Calculated properties

## amorphous SiO2 with 4.1 × 10¹⁴ OH groups/cm², reaction (O)2Si(OEt)2* + H2O → (O)2Si(OH)(OEt)* + EtOH (co-reactant's ligand exchange; following O-H* + Si(OEt)4 → O-Si(OEt)3* + EtOH and then O-H* + O-Si(OEt)3* → (O)2Si(OEt)2* + EtOH; the grafted Si is bonded to two O of the surface), 1.45 nm² cell
HSE06-D3(BJ)//r²SCAN+rVV10 with a ωB97M-V cluster correction results
remark: not checked against measurements; one patch of a glass that a learned potential made
adsorption energy before reaction (negative if bound): -0.47 eV
reaction energy (from the separated reactants to the separated products): 0.28 eV
reaction energy (from the separated reactants to the adsorbed products, before desorption): -0.41 eV
desorption energy of the gaseous product: 0.69 eV

## alpha-Al2O3, Pt interstitial migration, path: the lowest for long-range travel, charge +2
HSE06 results
remark: a change of spin could lower the barrier; a rival form or path lies close; the supercell may bias an open shell's anisotropy; not checked against measurements
slope of the migration barrier with tensile biaxial strain in the (001) plane: 62 meV/%
slope of the migration barrier with tensile strain under uniaxial stress along [100] (minimum over orientations): -17 meV/%
slope of the migration barrier with tensile strain under uniaxial stress along [100] (maximum over orientations): 74 meV/%

## amorphous oxide with a metal composition of In:Ga:Zn = 3:1:1, H atom (neighbours In at 1.83 Å (which has 5 O), In at 2.29 Å (5 O); nearest O at 2.57 and 2.58 Å) at interstitial H (charge -1; as H on metal; nearest metals In at 1.8 Å, In at 2.3 Å, In at 2.7 Å, In at 3.0 Å and Ga at 3.2 Å)
LAK on r²SCAN geometries results
remark: such values missed their lab check, which had only other elements; a learned potential made the glass; usually not the lowest form at this charge
quadrupole coupling C_Q of ²H: 0.044 MHz
field-gradient asymmetry η: 0.34

## Ta(110) whose terrace holds 0.8 F atoms per nm², etch step *TaF + *F → TaF2(g) (the Ta is an adatom, and takes F from the terrace), 1.23 nm² cell
rev-vdW-DF2//r²SCAN+rVV10 results
remark: not checked against measurements; the open-shell product is less sure
desorption energy of the gaseous product: 5.16 eV

## wurtzite AlN, Fe(Al) defect, charge +2, 3 unpaired electrons, no free-carrier scattering, 1e20 defects/cm³
r²SCAN + T-matrix and Boltzmann transport results
remark: this method missed its lab check on dopants that give free carriers; leaves out scattering by the defect's spin or reorientation; rough, as its electronic state depends on the k-points; the force constants are rough
mean phonon-defect scattering rate from the mass change alone (2 THz): 0.14 ns⁻¹
mean phonon-defect scattering rate from the mass change alone (3 THz): 0.87 ns⁻¹
mean phonon-defect scattering rate from the mass change alone (4 THz): 3.7 ns⁻¹
mean phonon-defect scattering rate from the mass change alone (6 THz): 53 ns⁻¹
mean phonon-defect scattering rate from the mass change alone (8 THz): 53 ns⁻¹
mean phonon-defect scattering rate from the mass change alone (12 THz): 41 ns⁻¹

## adsorption system of MoCl5 on hydroxylated In2O3(111) (bixbyite), 3.4 bridging OH nm^-2, coverage 0.56 per nm², intact
RPBE-D3//r²SCAN+rVV10 results
remark: not checked against measurements; partly dissociated, with a bond stretched by over 18%; at best metastable, as a reacted form is lower in r2SCAN+rVV10; a bond of the surface opens
adsorption energy (negative if bound): -3.08 eV

## Ru in P63/mmc, kink in the close-packed steps (A and B in turn) on the (0001) surface, unreconstructed, from the vicinal (-1 4 -3 25) surface with kinks 9.4 Å apart and terraces 8.3 Å wide, mean of the A and B steps
RPBE on rescaled PBEsol geometries results
remark: the same calculation in r2SCAN+rVV10 missed its lab check
mean distance between thermal kinks (estimated at 25 °C for independent kinks): 6100 nm

## alpha-quartz GeO2, Y(Ge) defect, charge +2, spin 3/2, about C1 symmetry, nucleus: O with 1 Ge at 1.83 Å and 1 Y at 2.27 Å, 2.92 Å from the atom with the most spin
HSE06 results
remark: a lower, rearranged state exists; a state with opposed spins is lower; the ground state is unsure
isotropic ¹⁷O hyperfine coupling a: -14.5 MHz
axial ¹⁷O hyperfine coupling b (A∥ = a + 2b): -43.4 MHz
quadrupole coupling eQVzz/h of ¹⁷O: -14.2 MHz
field-gradient asymmetry η: 0.55
net spin on the atom (in its Voronoi cell): 0.882 electrons
net s spin on the atom (in its PAW sphere): 0.012 electrons

## (111) surface of silicon with one F atop every top-layer Si atom, etch step F2(g) → F (on a further Si) + F (on its neighbour Si and a further Si), with the surface's Si-Si parted (the first reaction of F2 near the Si-Si back bond of (*Si)3SiF), 1.15 nm² cell
rev-vdW-DF2//r²SCAN+rVV10 results
remark: r2SCAN+rVV10 missed its lab check on barriers; a structure isn't fully relaxed; another bond may react more easily
transition-state energy (relative to the separated reactants): 0.14 eV

## shorted Hf0.5Zr0.5O2-based FeCAP (Pca21 phase, (111) orientation) with Pt(111) electrodes, 6 cation planes thick, ordered alloy, fcc Pt strained to fit the film, abrupt single-domain model, polarization counted from cubic fluorite, with 1/2 H added for each outermost cation at its top interface, polarized toward the top interface, at the interface that the polarization points toward
r²SCAN+rVV10 results
remark: not checked against measurements; an electrode reconstructed
areal density of O-H bonds: 2.2 per nm²
shortest length of O-H bonds: 1.01 Å
mean length of O-H bonds: 1.01 Å

## AlSb in F-43m, interstitial Fe, neutral, 2 unpaired electrons
r²SCAN + T-matrix results
remark: not checked against measurements; leaves out scattering by the defect's spin or reorientation
lowest resonant phonon-scattering frequency (sharp or broad, from the scattering phase shifts): 2.9 THz

## amorphous Ga-Zn oxide (Ga:Zn = 5:1), O atom (neighbours Ga at 1.84 Å (which has 4 O), Ga at 1.98 Å (5 O), Ga at 2.00 Å (5 O)), defect-free, quenched sample 5, 1 eV broadening, energy scale calibrated to ZnO's measured peak
r²SCAN with a full core hole results
remark: not checked against measurements; a learned potential made the glass
peak cross-section of the O K-edge absorption (1st of 2 peaks): 1.46 Mb
peak cross-section of the O K-edge absorption (2nd of 2 peaks): 0.63 Mb

## amorphous oxide with a metal composition of In:Ga:Zn = 5:1:6, O atom (neighbours In at 2.16 Å (which has 5 O), In at 2.16 Å (5 O), In at 2.26 Å (5 O), In at 2.27 Å (6 O); 2.71 Å from the defect) at an O vacancy (charge +2; the missing O was bonded to 3 In; nearest metals In at 2.1 Å, In at 2.3 Å, In at 2.4 Å, In at 3.0 Å and In at 3.2 Å)
LAK on r²SCAN geometries results
remark: such values missed their lab check; a learned potential made the glass
quadrupole coupling C_Q of ¹⁷O: 0.95 MHz
field-gradient asymmetry η: 0.32

## bare hexagonal La2O3(0001), surface O atom (bonded to 4 La; 0.8 Å below the adsorbate-free surface's top heavy atom) beside intact adsorbed acetic acid, coverage 0.83 per nm²
r²SCAN ΔSCF on r²SCAN+rVV10 geometries results
remark: its lab check passed, but had no case like this; the substrate's O line converged slowly; at best metastable, as a reacted form is lower
initial-state part of the O 1s shift (relative to the substrate's own line): -0.25 eV

## reaction AlH2(EtCp)* → AlH2* + (EtCp)* on Al-terminated Ni2Al3(10-11)
harmonic transition-state theory on RPBE//rev-vdW-DF2 results
remark: an adsorbate's ring lies on the surface, and has nearly left its metal
log10 of the forward rate constant in s⁻¹ (200 °C): 13.0
log10 of the forward rate constant in s⁻¹ (300 °C): 13.1
log10 of the forward rate constant in s⁻¹ (400 °C): 13.1

## single Al adatom on a bare TiO2 anatase (101) slab
transition-state theory on HSE06//r²SCAN+rVV10 with r²SCAN+rVV10's prefactor results
remark: the same calculation in r2SCAN+rVV10 missed its lab check on barriers; the adatom is metastable, as it's lower once it enters or rearranges the surface; it lies within the top layers, so is no ordinary adatom; the program warned about an electronic state
rate per path of hopping in the easiest direction (25 °C): 0.027 s⁻¹
rate per path of hopping in the easiest direction (100 °C): 34 s⁻¹
rate per path of hopping in the easiest direction (250 °C): 120000 s⁻¹
rate per path of hopping in the easiest direction (400 °C): 1.2e+07 s⁻¹

## aqueous-phase conversion of [WO3(OH)]⁻ to [WO2(C4H4O5)(OH)]⁻ by C4H6O5 with release of H2O, ligand, in any protonation state: L-malate
r²SCAN-D4/SMD//B3LYP-D4 with 12 explicit outer waters results
remark: not checked against measurements, and ωB97M-V/SMD's mean absolute error on binding constants is 2.5 log units
log10 of the equilibrium constant at 25 °C: 9.6

## the reaction Ir(hfac)(CO)2* → Ir(CF3C(O)CC(CF3)O)(CO)2* + H* on Ir(100), hfac: hexafluoroacetylacetonate
optB88-vdW//rev-vdW-DF2 results
remark: the same calculation in rev-vdW-DF2 missed its lab check; it probably has a faster way to split
activation barrier from the adsorbed reactant: 0.74 eV
energy of the transition state relative to the gas-phase reactant: -2.75 eV

## amorphous oxide with a metal composition of In:Ga:Zn = 1:3:2, O atom (bonded to 2 Ga and 1 Zn; 3.09 Å from the defect) at interstitial H (charge +1; as a hydroxyl; nearest metals Zn at 2.3 Å, In at 2.6 Å, Ga at 2.8 Å, Zn at 2.9 Å and Ga at 2.9 Å)
LAK on r²SCAN geometries results
remark: such values missed their lab check; a learned potential made the glass; includes a lasting rearrangement of the glass; the sign means little, as η is near 1
quadrupole coupling C_Q of ¹⁷O: -3.51 MHz

## bare monoclinic WO3(001), etch step Cl2(g) → Cl (on 1 O) + Cl (on 1 W) (Cl2 breaking its Cl-Cl bond), 1.08 nm² cell
RPBE//r²SCAN+rVV10 results
remark: not checked against measurements
activation barrier (from the adsorbed state): 1.70 eV
transition-state energy (relative to the separated reactants): 1.95 eV
reverse barrier: 0.27 eV
overall barrier (largest rise from any state to a later one): 1.95 eV

## HfZrO4 in Pc, Ga on Hf's site next to W on Hf's site, polar orthorhombic phase, Hf and Zr in alternate (001) planes, charge -2, spin 3/2, about C1 symmetry, nucleus: Hf with 7 O at 2.04 to 2.26 Å, 3.43 Å from the atom with the most spin
r²SCAN on HSE06 geometries results
net spin on the atom (in its Voronoi cell): 0.009 electrons

## the gas-phase abstraction Ru(cymene)(chd) + OH → Ru(cyclo[CH2CHCHCHCHCH])(cymene) + H2O, chd: 1,3-cyclohexadiene, cymene: p-cymene
transition-state theory with Eckart tunneling on r²SCAN-D4//ωB97X-D3(BJ) results
remark: not checked against measurements; overstated, as the saddle lies below the reactants
log10 of the rate constant in cm³ molecule⁻¹ s⁻¹ (100 °C, high-pressure limit): -9.4
log10 of the rate constant in cm³ molecule⁻¹ s⁻¹ (200 °C, high-pressure limit): -9.9
log10 of the rate constant in cm³ molecule⁻¹ s⁻¹ (300 °C, high-pressure limit): -10.4
log10 of the rate constant in cm³ molecule⁻¹ s⁻¹ (400 °C, high-pressure limit): -10.7

## a-GaZnO (Ga:Zn = 1:5), Ga atom (bonded to 4 O; 3.98 Å from the defect) at interstitial H (charge +1; as a hydroxyl; nearest metals Zn at 2.4 Å, Zn at 2.5 Å, Zn at 2.5 Å, Zn at 2.6 Å and Zn at 2.6 Å)
LAK on r²SCAN geometries results
remark: such values missed their lab check; a learned potential made the glass
quadrupole coupling C_Q of ⁷¹Ga: -13.2 MHz

## amorphous Ta2O5 between TiN(001) electrodes with 5.2 more O per nm², Ta atom (bonded to 5 O at 1.83 to 2.14 Å; 2.4 Å from the defect's centre; 3.3 Å into the amorphous Ta2O5 from the electrode's outer plane) at an O vacancy (1.9 Å into the amorphous Ta2O5 from the electrode's outer plane) in a stack
PBEsol ΔSCF on r²SCAN geometries results
remark: atoms' shifts narrowly missed their lab check; one small model of the interface; a lower structure may be missing; the shift's zero is unsure by a few tenths of an eV
core-level Ta 4f binding-energy shift (relative to the mean line 3 to 5.5 Å from the metal in the amorphous Ta2O5 without the defect): -0.26 eV
initial-state part of the Ta 4f shift (relative to the mean line 3 to 5.5 Å from the metal in the amorphous Ta2O5 without the defect): -0.26 eV
final-state (screening) part of the Ta 4f shift (relative to the mean line 3 to 5.5 Å from the metal in the amorphous Ta2O5 without the defect): 0.00 eV

## a-SiOₓ (x = 1.75, Si40O70 model), reaction Si-Si + HCl → Si-Cl + H-Si of one molecule with one Si-Si bond, at one 2.29 Å bond picked as typical, with the attacked Si bonded to 3 O and 1 Si, and the leaving Si to 3 O and 1 Si at angles of 108°, 109° and 111° to the bond
transition-state theory on r²SCAN+rVV10 results
remark: not checked against measurements; the glass is a bond-switching model; other bonds change too; no tunnelling or back reaction
log10 of the prefactor in s⁻¹ (including the zero-point term, 900 °C): 11.9

## a single Al adatom at an A step (with a square microfacet) of Zn(0001)
PBEsol results
remark: the adatom is metastable, as it's lower once it enters or rearranges the surface
energy at the step's foot relative to the terrace: -0.899 eV

## a-InZnO (In:Zn = 1:2), Zn atom (bonded to 4 O; to 5 O without the defect; 2.33 Å from the defect) at an O vacancy holding one H (charge +1; as H on metal; the missing O was bonded to 2 In and 2 Zn; nearest metals Zn at 1.9 Å, In at 2.0 Å, Zn at 2.3 Å, In at 2.4 Å and Zn at 3.3 Å)
r²SCAN results
remark: such values missed their lab check; a learned potential made the glass
quadrupole coupling C_Q of ⁶⁷Zn: 20.0 MHz
field-gradient asymmetry η: 0.36

## hydroxyl-covered MgO(111) bearing 13.1 bridge-bonded OH per nm², C atom (bonded to 3 H and C; one of 2 alike) of intact adsorbed ZnEt2, coverage 1.09 per nm²
PBEsol ΔSCF on r²SCAN+rVV10 geometries results
remark: its lab check passed, but had no case like this
core-level C 1s binding energy (from the vacuum level of the adsorbate-free surface, calibrated to one measured line): 287.94 eV

## non-polar orthorhombic (Pbcn) HfO2 with La on 6.25% of the cation sites, compensating vacancies on 1.56% of the O sites and uncompensated vacancies on 3.12% of the O sites, stress-free, one quasi-random Hf30La2O61 cell
r²SCAN+rVV10 results
remark: an electronic state is unsure
mean Bader charge of La: 2.06 e
mean Bader charge of Hf: 2.65 e
mean Bader charge of O: -1.37 e

## InGaZnO4 (amorphous), reaction Zn-O + HBr → Zn-Br + H-O of one molecule with one Zn-O bond, mean over 3 typical bonds
PBE0-D3(BJ) on r²SCAN+rVV10 geometries results
remark: the same calculation in r2SCAN+rVV10 missed its lab check on reaction energies; a learned potential made the glass; the search is unsure in glasses with a metal; at some sites the attacked bond doesn't fully break; at some sites it includes a lasting rearrangement of the glass
reaction energy (from the free gas and the empty glass, negative if favourable): 0.89 eV

## reaction Mo(CH2CHCH2)Cp(CO)2* → Mo(CH2CHCH2)Cp(CO)* + CO* on Mo(321) precovered with 1.8 (Cp) per nm², 1.67 nm² cell
RPBE//rev-vdW-DF2 results
remark: an adsorbate's ring lies on the surface, and has nearly left its metal; it may split as it lands
activation barrier from the adsorbed reactant: 0.36 eV

## tetragonal SrTiO3 in I4/mcm, Mg on Ti's site next to Nb on Ti's site, charge -1, atom: Nb with 6 O at 1.90 to 2.01 Å, part of the defect
HSE06 ΔSCF on r²SCAN geometries results
remark: such values missed their lab check, which had only other elements
core-level Nb 3d binding-energy shift (relative to Nb on Ti's site at charge +1): -0.10 eV